Simulation summary

Formula, System, Method, Zr–N_LG distance (LG: leaving group) [angstrom], Imaginary frequency magnitude [cm-1], Length of the partially formed Zr-O bond [angstrom], Bond angle between the attacking and departing groups [degrees]
first transition state in the aqueous cleavage of the Zr-N bond of ZrF3-NH2 (a cluster model of the oxidised surface of a nitride of Zr) by H2O2 (keeping its O-O bond), "3 further explicit waters, etchant at 1 mol/L, a path on which the metal first binds the new group; at this point: Zr-O forms", B3LYP-D4/C-PCM, 2.395, 88, 2.984, 126